Simulation summary

## substrate-free film of 10 cation layers cut parallel to (11-20) from a wurtzite-type GaN crystal (P63mc), NH3 uptake: 1 per 29 Å² per face
r2SCAN+rVV10 results
remark: not checked against measurements; sensitive to the arrangement of H; the k-mesh can miss a band edge
average bulk-based EA of the two surfaces: 3.15 eV